First-principles data

With TASK, we obtain for a Ge vacancy near the interface of SiO2 on Si0.5Ge0.5(001) strained to Si (2.0 Å into the Si0.5Ge0.5 from interface 2, at a site bonded to 1 Ge + 3 Si) (remark: one site in one model; one charge is only metastable; the defect moves or rebonds away from this site; not converged with the cell's size; the same calculation in HSE06 missed its lab check) a (+2/+1) charge transition level above the VBM of Si₀.₅Ge₀.₅ of -0.86 eV.

Calculations on an O atom (in CHO2; bonded to C, and to La of the surface; accepting an H bond from O) of reacted HCOOH (split into CHO2 (on La) and H (on O)) on clean hexagonal La₂O₃(0001) (coverage 0.83 per nm²) with HSE06 ΔSCF on r²SCAN+rVV10 geometries (remark: its lab check passed, but had no case like this; the substrate's O line converged slowly; other products may be lower; a little less sure, as it converged slowly) yield a ΔBE(O 1s) vs. the substrate peak of 3.30 eV.